transition-state theory on r2SCAN+rVV10 predicts that a single Mg adatom at a close-packed step of Ir(100) (remark: this method missed its lab check on barriers) has a Γ<sub>hop</sub> per path for step descent at 25 °C of 1.8e-05 s⁻¹, a Γ<sub>hop</sub> per path for step descent at 100 °C of 0.059 s⁻¹, a Γ<sub>hop</sub> per path for step descent at 250 °C of 610 s⁻¹ and a Γ<sub>hop</sub> per path for step descent at 400 °C of 100000 s⁻¹.
transition-state theory on RPBE with PBEsol's prefactor predicts that an isolated Nb adatom at the B-type step (triangular microfacet) on Pd(111) (remark: the same calculation in r2SCAN+rVV10 missed its lab check on barriers; the adatom is metastable, as it's lower once it enters or rearranges the surface; the slab's magnetism may be an artefact) has a Γ<sub>hop</sub> per path for step descent at 25 °C of 2.6e-09 s⁻¹, a Γ<sub>hop</sub> per path for step descent at 100 °C of 4.5e-05 s⁻¹, a Γ<sub>hop</sub> per path for step descent at 250 °C of 3.1 s⁻¹ and a Γ<sub>hop</sub> per path for step descent at 400 °C of 1500 s⁻¹.
transition-state theory on RPBE with PBEsol's prefactor predicts that an isolated Au adatom at the B-type step (triangular microfacet) on Hf(0001) (remark: the same calculation in r2SCAN+rVV10 missed its lab check on barriers; the program warned about an electronic state) has a Γ<sub>hop</sub> per path for step descent at 25 °C of 1100 s⁻¹, a Γ<sub>hop</sub> per path for step descent at 100 °C of 78000 s⁻¹, a Γ<sub>hop</sub> per path for step descent at 250 °C of 9.9e+06 s⁻¹ and a Γ<sub>hop</sub> per path for step descent at 400 °C of 1.4e+08 s⁻¹.